Computed values

At the HSE06 ΔSCF on r2SCAN geometries level, a metal with a share of the trapped electrons at an O vacancy (charge 0) in InGaZnO4 (amorphous, quench rate = 270 K/ps) (remark: not checked against measurements; a learned potential made the glass; some sites may ionize in a larger cell; some sites aren't minima in HSE06; some sites include a lasting rearrangement of the glass) shows an average Ga 2p binding energy shift for 20 sites occupied by Ga, with respect to the Ga average in the defect-free film of -0.48 eV, a lowest shift in Ga 2p core-electron binding energy (ΔCEBE) among 20 gallium sites, measured from the gallium mean in the defect-free film of -1.01 eV, a Ga 2p core-level binding energy shift relative to the Ga average in the defect-free film (maximum over 20 sites where the atom is Ga) of 0.06 eV, a Ga 2p ΔBE spread (1σ over the 20 selected sites that are Ga) of 0.30 eV, a mean shift in Ga 2p core-electron binding energy (ΔCEBE) across the 16 sites whose first coordination shell is 3 O, measured from the Ga average in the defect-free film of -0.54 eV and a mean shift in Ga 2p core-electron binding energy (ΔCEBE) across the 4 sites whose first coordination shell is 4 O, measured from the Ga average in the defect-free film of -0.25 eV.